DFT results

C<sub>10</sub>H<sub>10</sub>Br<sub>2</sub>Cl<sub>4</sub>CoN<sub>2</sub> [P-1]; r2SCAN+rVV10; magnetisation μ<sub>0M</sub> 0.087 T
Rb<sub>2</sub>LiPuBr<sub>5</sub> [Cmc2<sub>1</sub>]; r2SCAN+U; magnetisation μ<sub>0M</sub> 0.22 T
Cr2(CN2)3 [R-3c]; DFT (r2SCAN); magnetisation μ<sub>0M</sub> 0.57 T
La<sub>2</sub>Fe<sub>5</sub>Co<sub>12</sub> [R-3m]; DFT (r2SCAN); magnetisation μ<sub>0M</sub> 1.49 T; spin polarization of the density of states at the Fermi level -63 %
FeNi2Pd9 [P4/mmm]; DFT (r2SCAN); magnetisation μ<sub>0M</sub> 0.59 T; spin polarization of the density of states at the Fermi level -70 %
V<sub>4</sub>FeRh<sub>4</sub> [I4/mmm]; DFT (r2SCAN); magnetisation μ<sub>0M</sub> 0.074 T; spin polarization of the density of states at the Fermi level 60 %
RhV3S8 [C2]; r2SCAN+rVV10; magnetisation μ<sub>0M</sub> 0.11 T; spin polarization of the density of states at the Fermi level 100 %
Ca<sub>2</sub>CuRuO<sub>6</sub> [C2]; r2SCAN+U; magnetisation μ<sub>0M</sub> 0.10 T; spin polarization of the density of states at the Fermi level 100 %